First-principles data

Q: What does DD-PBE0 on HSE06 geometries give for a titanium substitutional on gallium in wurtzite GaN (No. 186) (charge 0, spin 1/2, about Cs symmetry, nucleus: Ga with 4 N at 1.94 to 1.96 Å, 3.23 Å from the atom with the most spin, mean of 2 alike) (remark: the isotropic part lacks core polarization)?
A: The A_iso(⁶⁹Ga) is 47.6 MHz and the dipolar hyperfine coupling T(⁶⁹Ga) (A∥ = A_iso + 2T) is 2.21 MHz.

Q: What does ωB97M-V/SMD//B3LYP-D4 with 12 explicit outer waters give for the aqueous half-reaction [VO(OH)(H2O)4]²⁺ + H⁺ + e⁻ ⇌ [VO(H2O)5]²⁺ (remark: the method's mean absolute error on like measurements is 0.19 V; a structure keeps a stray imaginary mode)?
A: The E° vs SHE is 1.53 V.

Task: estimate the r2SCAN meta-GGA result for 1/2[110](001) slip in cubic GaAs (No. 216) (interplanar spacing 1.42 Å at the slip plane) (remark: not checked against measurements).
Answer: unstable stacking fault energy γ_usf with relaxation only normal to the slip plane 2273 mJ/m², fractional slip displacement at the energy maximum, relaxed only along the plane normal 0.5 and maximum restoring stress, relaxation along the plane normal only 20.31 GPa

Q: What does r2SCAN+rVV10//rev-vdW-DF2 give for CHCCHCCHCO_ads on ruthenium (0001) (remark: the same calculation in rev-vdW-DF2 missed its lab check)?
A: The energy of formation from CH4(g), H2O(g) and H2(g) is 6.05 eV.

Task: estimate the r2SCAN-D4//PBE0-D3(BJ) result for the gas-phase reaction Rh(C2H4)2(acac) → Rh(C2H4)(acac) + C2H4 (acac: acetylacetonate) (remark: not checked against measurements).
Answer: molar enthalpy of reaction at 298 K 190.0 kJ mol⁻¹

Q: What does PBE0-D3(BJ)//ωB97X-D3(BJ) give for the gas-phase dissociative ionization e⁻ + Ni(PMe3) → Ni + PMe3⁺ + 2 e⁻ (remark: not checked against measurements; the double hybrid and the other functionals disagree; a ground state's spin is unsure)?
A: The thermodynamic threshold (T = 0 K) is 8.64 eV.

Q: What does HSE06 hybrid DFT give for fluorine in an interstitial position in C-type Y2O3 (remark: a lower state may be missing; the guest may have taken a host atom's site; the host's gap may be too narrow; this method missed its lab check)?
A: The charge-state transition level (-1/+1) referenced to the VBM is 1.24 eV and the charge-state transition level (-1/+1) under the CBM is 4.42 eV.

Task: estimate the ωB97X-D3(BJ) result for the gas-phase protolysis MoOCl4 + (CH3)3CNH2 → MoO((CH3)3CNH)Cl3 + HCl.
Answer: distance between the newly bonded Mo and N atoms in the first product 1.86 Å, Mayer bond index for the Mo-N bond formed in the first product 1.32, Hirshfeld charge of Mo in the first product 0.81 e, interatomic distance R(H-Cl) of the newly created bond in the second product 1.28 Å and Mayer bond index for the H-Cl bond formed in the second product 0.99

Q: What does rev-vdW-DF2 give for atomic H adsorbed on Al-terminated RuAl(100) precovered with 9.3 Al per nm² (simulation cell of 1.07 nm² in the surface plane)?
A: The q_ads (Bader) is -0.44 e, the ΔΦ (after minus before adsorption) is -0.02 eV and the highest-frequency harmonic mode of the adsorbate is 1636 1/cm.

Q: What does r2SCAN meta-GGA give for a Ga atom (bonded to 5 O; 3.21 Å from the defect) at an O vacancy holding two H (charge +2; as one H on metal and a hydroxyl; the missing O was bonded to 1 In, 1 Ga and 2 Zn; nearest metals Ga at 1.8 Å, In at 2.1 Å, Zn at 2.4 Å, Zn at 2.5 Å and In at 3.5 Å) in amorphous InGaZnO4 generated with a cooling rate of 270 K/ps (remark: such values missed their lab check; a learned potential made the glass)?
A: The quadrupole interaction constant C_Q of the ⁷¹Ga nucleus is 21.6 MHz and the ηQ is 0.65.

Q: What does HSE06-D3//r2SCAN+rVV10 give for N2O adsorbed on Si(110), with one H on each top Si atom (coverage 0.80 per nm², reacted: split into N2 (unbound) and O (on Si), 1 N-O bond opened) (remark: not checked against measurements; other products may be lower)?
A: The reaction energy for chemisorption from the gas, with reaction at the surface (negative = exothermic) is -3.99 eV.

Task: estimate the PBE0-D3(BJ)//ωB97X-D3(BJ) result for SiF3(O2CH) → SiF2(O2CH) + F (gas phase) (remark: not checked against measurements).
Answer: bond strength (BDE, 0 K) 6.56 eV

Q: What does PBE0-D3(BJ)/SMD//B3LYP-D4 give for Si-O bond scission in Si(OH)3-OSn(OH)3 (Sn silicate cluster model) by aqueous F⁻ (with 3 extra explicit water molecules and 1 M etchant, via an associative route) (remark: this method missed its lab check; includes the metal's uptake of water; the metal may hold too few waters; forms with a further bridge, which can be much lower, were left out)?
A: The Gibbs free energy of the product complex relative to the separated reactants at 25 °C is -35.8 kJ mol⁻¹.

Task: estimate the DD-PBE0 on HSE06 geometries result for the fluorine-carbon pair (F_O–C_O) in monoclinic HfO2 (No. 14) (charge +2, spin 1/2, on the O site with 3 Hf at a mean 2.08 Å and the O site with 3 Hf at a mean 2.08 Å, about C1 symmetry, nucleus: O with 4 Hf at 2.09 to 2.23 Å, 2.68 Å from the atom with the most spin).
Answer: a_iso(¹⁷O) -5.63 MHz, anisotropic ¹⁷O hyperfine coupling constant b (A∥ = a + 2b) -2.12 MHz, electric quadrupole interaction constant eQV_zz/h of O-17 -0.91 MHz and net spin within the atom's Voronoi cell 0.015 electrons

Q: What does harmonic transition-state theory on RPBE//rev-vdW-DF2 give for ligand dissociation (Al(N(CH3)2)3Cl* → Al(N(CH3)2)2Cl* + N(CH3)2*) on the Al/Co termination of CoAl(110) (remark: the program warned about an electronic state)?
A: The 200 °C forward rate constant, log10(k/s⁻¹) is 7.1, the 300 °C forward rate constant, log10(k/s⁻¹) is 8.0, the 400 °C forward rate constant, log10(k/s⁻¹) is 8.6 and the base-10 logarithm of the per-site reverse rate constant in s⁻¹ at 300 °C and unit coverages is -1.8.

Q: What does r2SCAN with semicore states give for a Zn atom (bonded to 4 O at 1.92 to 2.04 Å) in amorphous Ga-Zn oxide (Ga:Zn = 1:2) (defect-free, quenched sample 2) (remark: such values missed their lab check; a learned potential made the glass)?
A: The ⁶⁷Zn NQCC (C_Q) is 19.7 MHz.